DFT results

With revTPSS, we obtain for the Mo-Pt-Ni compound MoPtNi2 (Pmm2, No. 25) a DOS near EF (about ±0.2 eV) of 1.135 states/eV per atom and an average vF of 2.585 10⁵ m/s.

Calculations on niobium nitride (Nb4N5) (I4/m, No. 87) with HSE (remark: without LO-TO splitting) yield a maximum zone-center phonon frequency (no LO-TO splitting) of 676 cm⁻¹.

Calculations on Mo2GaC (P-6m2) with TPSS yield a mean atomic volume of 13 Å3/atom.

Calculations on Si2CGe (Pmm2) (-2.25% uniaxial strain along [010]) with optPBE-vdW yield a mean atomic volume of 16 Å3/atom.

With GGA-PBEsol, we obtain for the Hf-Ag compound HfAg5 (P4/mmm, No. 123) (+2% (001) biaxial strain, out-of-plane dimension fixed) a lowest Γ-point phonon frequency excluding acoustic modes (imaginary reported as negative) of 54.47 cm⁻¹.

Calculations on InBN2 (P-4m2, No. 115) (+1.5% uniaxial deformation along [001]) with GGA-PBEsol yield a total energy per atom referenced to zero strain of 2.213 meV atom⁻¹ and a σ_uniaxial (tensile > 0) of 5.028 GPa.

Calculations on nickel aluminum silicide (Ni2AlSi) (Fm-3m, No. 225) (keeping the Ru2AlSi lattice) with r²SCAN yield a DOS near EF (about ±0.2 eV) of 0.323 states/eV per atom, an average vF of 7.687 10⁵ m/s and a highest spin magnetic moment among all atomic sites of 0.000 μB.

Calculations on lanthanum iridium hydride (LaIrH6) (R-3m, No. 166) (biaxially strained by -1.2% in the (11-20) plane) with GGA-PBEsol yield a static dielectric constant κ of 26.